DFT results

## an In vacancy near the interface of Al2O3 on As-terminated In0.5Ga0.5As(001), 5.4 Å into the In0.5Ga0.5As from interface 2, the lower As-terminated (001) face of In0.5Ga0.5As against Al2O3, at a site bonded to 4 As
r2SCAN results
remark: one site in one model; the defect moves or rebonds away from this site; the same calculation in HSE06 missed its lab check
thermodynamic charge transition level ε(+1/-1) referenced to the In₀.₅Ga₀.₅As valence band maximum: 0.05 eV